{"compound": "copper manganese iridium sulfide CuMnIrS4", "space_group": "Imma", "method": "r2SCAN+SOC", "magnetic anisotropy constant K [MJ/m³]": 0.40, "MAE [meV per magnetic atom]": 0.29, "anisotropy field B_a [T]": 3.4, "magnetic hardness parameter κ": 2.37, "upper bound on (BH)_max [kJ/m³]": 18}
{"compound": "Ca-Au-Ga-Al compound CaAu2GaAl", "space_group": "I-4m2", "method": "r2SCAN", "EFG tensor eigenvalue V_zz for Au [×10²¹ V/m²]": -9.01, "asymmetry parameter of the electric field gradient at Au": 0.21}